With rev-vdW-DF2, we obtain for the band of the symmetric Ir-C stretch of CH bonded to two C and Ir (one mode per cell) at the reacting site after the step O-H* + Ir(MeCp)(chd) → O-Ir(chd)* + MeCpH (chd = 1,3-cyclohexadiene) on Q³ α-cristobalite SiO2(101) surface (4.9 SiOH nm⁻²) (simulation cell of 1.6 nm²) (remark: not checked against measurements; the product may have lower forms) an infrared band strength per cell for out-of-plane polarisation of 3.2 km/mol.